Within RPBE on r²SCAN geometries, Ga on Si's site in Ni2Si (space group Pnma) (remark: not checked against measurements) is found to have a Ga impurity formation energy, referenced to bulk Ga and bulk Si of 0.46 eV.
Co_i in Pd2Si (space group P-62m) was studied in RPBE on r²SCAN geometries (remark: not checked against measurements), where its dissolution energy of Co, referenced to bulk Co equals 0.98 eV.
Within RPBE on r²SCAN geometries, interstitial Re in amorphous Ir45Ta55 (relaxed from the largest voids, mean over sites) (remark: not checked against measurements; a learned potential made the glass) is found to have a heat of solution relative to bulk Re of 0.55 eV and a saddle-point solution energy of the lowest-barrier hop vs. bulk Re of 2.04 eV.
Within DD-PBE0 on r²SCAN geometries, an extra Sc atom in fluorosilicate glass (SiOF) with 7% F (charge +2, Fermi level at mid-gap, mean over cells' lowest sites) (remark: not checked against measurements; the glass is a bond-switching model) is found to have an E_sol (ref. free Sc atom) of -4.81 eV.
Within RPBE on r²SCAN geometries, V on Ru's site in Ru2Al3 (space group I4/mmm) (remark: not checked against measurements) is found to have a V impurity formation energy, referenced to bulk V and bulk Ru of 1.41 eV.
interstitial Mo in amorphous Sc2O3 (charge +2, Fermi level at mid-gap, mean over cells' lowest sites) was studied in r²SCAN+rVV10 on r²SCAN geometries (remark: not checked against measurements; a learned potential made the glass; charge or spin leaves the guest in some cells), where its heat of solution relative to bulk Mo equals 0.84 eV and its E_sol (ref. free Mo atom) equals -5.15 eV.
Within PBEsol on rescaled r²SCAN geometries, B trapped at a vacancy of C in NbC (space group Fm-3m) (B next to 6 Nb, including the vacancy's formation, B taken from α-rhombohedral B, removed C referred to the pure element) (remark: not checked against measurements; the defect's cell may have distorted, which slightly raises its energy) is found to have a solution energy without ZPE correction of 0.19 eV.
Os_Al in AuAl2 (space group Fm-3m) (rich limits set by the pure elements or spontaneous vacancies, ignoring other compounds) was studied in optB86b-vdW on r²SCAN geometries (remark: not checked against measurements), where its defect formation energy of dissolved Os, Au-rich chemical potentials, bulk Os reference equals 2.35 eV and its defect formation energy of dissolved Os, Al-rich chemical potentials, bulk Os reference equals 3.01 eV.
One N2 molecule in silicon-rich hydrogenated amorphous silicon nitride (SiN:H) with 13% H (modelled as Si52N56H16) (at one cell's lowest site, centred 2.09 Å from the nearest atom of the undisturbed glass, closest contact N to H 2.23 Å) was studied in PBE0-D3(BJ) on r²SCAN+rVV10 geometries (remark: not checked against measurements; the glass is a bond-switching model; for the intact gas, which may also react with the glass), where its solution energy (relative to the free gas, negative if bound) equals 0.20 eV.
Pt_C in HfC (space group Fm-3m) was studied in optB86b-vdW on r²SCAN geometries (remark: not checked against measurements), where its Pt impurity formation energy, referenced to bulk Pt and diamond equals 3.97 eV.
Within r2SCAN, Cd on Si's site in ZrSi2 (space group Cmcm) (the lowest of the inequivalent sites, rich limits set by the pure elements or spontaneous vacancies, ignoring other compounds) (remark: not checked against measurements) is found to have a defect formation energy of dissolved Cd, Zr-rich chemical potentials, bulk Cd reference of -0.08 eV and a defect formation energy of dissolved Cd, Si-rich chemical potentials, bulk Cd reference of 0.72 eV.
One H2O molecule in a-La2Hf2O7 (at one cell's lowest site, centred 2.39 Å from the nearest atom of the undisturbed glass, closest contact H to O 1.41 Å) was studied in PBE0-D3(BJ) on r²SCAN+rVV10 geometries (remark: not checked against measurements; a learned potential made the glass; for the intact gas, which may also react with the glass; a lower site may be missing), where its solution energy (relative to the free gas, negative if bound) equals -0.51 eV.